DFT results

Formula & Symmetry & Case & Functional & Remark & Result \\
\hline
orthorhombic MnInO(BO$_3$) & Pnma & - & r2SCAN+U & - & volume per atom 11 Å³/atom \\
monoclinic SnSi$_2$O$_6$ & C2 & - & derived from HSE06, and from the study of self-trapping (r2SCAN, with the carrier's self-interaction removed), with any spin-orbit correction & - & calculated E$_g$ (incl. any SOC shift) − small electron polaron level depth 3.62 eV \\
orthorhombic YScS$_3$ & Pnma & - & the study of doping limits (r2SCAN+rVV10, against HSE06's band edges) & - & p-type doping limit relative to the valence band maximum -0.28 eV; E$_{CBM}$ − E$_{pin}$ for n-type doping 0.34 eV \\
orthorhombic Ti$_3$C$_2$N & Immm & (0 1 0) surface plane, sites: 1 & RPA, on RPBE's structures & - & hydrogen adsorption energy in the random phase approximation -1.00 eV; chlorine adsorption energy in the random phase approximation -2.58 eV; E$_{ads}$(H) − E$_{ads}$(Cl) (RPA) 1.57 eV \\
tetragonal Mg$_2$HfTe$_4$ & P4$_1$22 & - & HSE06 & - & calculated lowest direct bandgap 1.05 eV \\
Gd4IrTe3 & P21/m & (001) surface & r2SCAN+rVV10 & - & vacuum work function 3.1 eV \\
tetragonal Cd$_2$SnSe$_4$ & I$\bar{4}$ & Cu interstitial defect (Cu$_{\mathrm{i}}$) & r2SCAN+rVV10 & may include the filling of a band & binding energy of a single interstitial Cu atom -0.67 eV \\
hexagonal La$_{15}$Ge$_9$O & P6$_3$mc & - & r2SCAN & the magnetic order is undecided & magnetic moment 0.1 μ_B/atom \\
rhombohedral Sr$_6$Ag$_3$Te$_8$ & R$\bar{3}$m & - & r2SCAN & - & formation energy per atom -1.0 eV per atom \\
tetragonal NdCuGe & I4$_1$md & - & r2SCAN & - & ρ$_{calc}$ 7.43 g/cm³; E$_{hull}$ (compound itself excluded from the hull) 39 meV/atom; DOS at the Fermi level 0.61 per eV per atom \\
triclinic V$_2$Si$_4$O$_{13}$ & P1 & - & HSE06 & - & calculated lowest direct bandgap 4.98 eV \\
Zr4TiAgIn2 & I4/mcm & (110) surface & r2SCAN & - & specific surface energy 1.4 J m-2 \\